Computed values

Task: estimate the PBE result for AlInMgO4 (Imma).
Answer: orientationally averaged effective hole mass (harmonic average) 1.466 m0

Task: estimate the PBE result for SnTiPb2O6 (P4mm).
Answer: orientationally averaged effective hole mass (harmonic average) 0.665 m0

Task: estimate the LDA result for Pb2TiTaO6 (P4/mmm) (+1.6% uniaxial strain along [110]).
Answer: average volume per atom 12 Å³/atom

Q: What does rev-vdW-DF2 give for TiPbCO (P3m1)?
A: The E_form is -0.6 eV atom⁻¹.

Task: estimate the r²SCAN result for AlIrRuTi (P4mm) (+1.2% (110) biaxial strain).
Answer: strain energy Es 5.083 meV per atom and avg. in-plane stress (+ = tension) 5.254 GPa

Task: estimate the r²SCAN result for SbCo2GaO6 (R3).
Answer: maximum spin magnetic moment on a single atom 2.690 Bohr magnetons

Q: What does PBEsol give for SnTiBa2O6 (Pmm2)?
A: The mass per unit volume is 6.605 g/cm^3, the mean nearest-neighbour (NN) spacing is 2.134 angstrom, the cell length a is 4.061 angstrom, the b-axis lattice constant is 8.076 angstrom, the lattice constant c is 4.117 angstrom and the mean bond length between the Ba site and its 8 nearest neighbours is 2.857 angstrom.

Task: estimate the PBEsol result for Sn3HfS8 (R-3m) (+1% (0001) biaxial strain).
Answer: average volume per atom 23 Å³/atom

Task: estimate the rev-vdW-DF2 result for PbSn3Te4 (Pm-3m).
Answer: computed energy band gap 0.2 eV

Q: What does PET-OMAD-S (machine-learned potential) give for V2Ti5C2N5 (R3m) (remark: without LO-TO splitting)?
A: The ω_max(Γ) is 701 1/cm.

Task: estimate the PBEsol result for body-centered tetragonal indium.
Answer: mass per unit volume 7.544 g/cm^3 and mean nearest-neighbour (NN) spacing 3.265 angstrom
As measured, In (I4/mmm) has a density of 7.31 g/cm³ (face-centred tetragonal, 293 K).

Task: estimate the PBE result for RuNiGeSi (Pm) (-3% biaxial strain in the (001) plane).
Answer: cell length a 5.507 angstrom, b-axis lattice constant 3.016 angstrom, lattice constant c 6.373 angstrom, mass per unit volume 8.174 g/cm^3, mean nearest-neighbour (NN) spacing 2.358 angstrom and shortest center-to-vertex distance in the Si coordination polyhedron 2.320 angstrom

Task: estimate the PBE result for manganese sulfide (R-3m) (-1.5% (0001) biaxial strain).
Answer: net magnetic moment μ 0.0 μB per atom

Q: What does PBE give for CuCsH4SO5 (Cm)?
A: The computed energy band gap is 2.4 eV.

Task: estimate the PET-OMat-S+D3(BJ) (machine-learned potential) result for HfZr3SSe7 (P3m1).
Answer: Hill-averaged shear modulus GH 28.33 GPa, aggregate Young's modulus Y (VRH) 68.95 GPa, elastic stiffness c11 116.1 GPa, elastic stiffness c12 25.79 GPa, elastic stiffness c13 13.66 GPa and elastic stiffness c33 54.65 GPa

Task: estimate the PBE result for Ca3SiGe5 (R3) (-0.8% biaxial strain in the (0001) plane).
Answer: cell length a 6.928 angstrom, lattice constant c 15.07 angstrom, mass per unit volume 4.068 g/cm^3, mean nearest-neighbour (NN) spacing 2.683 angstrom, shortest center-to-vertex distance in the Ge coordination polyhedron 2.478 angstrom and longest Ge–X distance (X = first-shell neighbor) 2.559 angstrom

Task: estimate the WC result for InSe (Pnnm) (started as P21/c) (remark: doubtful: it includes the strain energy of another functional's geometry).
Answer: E_form -0.5 eV atom⁻¹
In experiments on InSe (phase not stated), the formation enthalpy is -28 kcal/mol (298 K).

Q: What does revPBE give for AlGa3Sb4 (Cc) (remark: doubtful: it includes the strain energy of another functional's geometry)?
A: The relative energy vs. the Cm ordering with 42% heteroatomic pairs is 0.046 meV per atom.

Task: estimate the PBEsol result for Ag2BaS2 (P-3m1).
Answer: orientationally averaged effective hole mass (harmonic average) 0.339 m0

Q: What does PET-OMAD-S (machine-learned potential) give for Ag7Li (Fm-3m) (uniaxial strain ε = -1.6% along [110])?
A: The strain energy Es is 1.524 meV per atom and the longitudinal stress in uniaxial tension (+) or compression (−) is -1.926 GPa.

Task: estimate the PBEsol result for wurtzite magnesium telluride (uniaxial strain ε = +3% along [1-100]) (remark: without LO-TO splitting).
Answer: ω_max(Γ) 257 1/cm

Task: estimate the PBEsol result for Cd4S2SeTe (R3m) (biaxially strained by +2% in the (0001) plane, cell otherwise fixed).
Answer: strain energy Es 7.009 meV per atom and avg. in-plane stress (+ = tension) 2.178 GPa

Q: What does optB88-vdW give for HgZnS2 (P3m1)?
A: The E_form is -0.6 eV atom⁻¹.

Task: estimate the PBE result for Sc2BiLaO6 (P3m1) (at 5 GPa).
Answer: average volume per atom 13 Å³/atom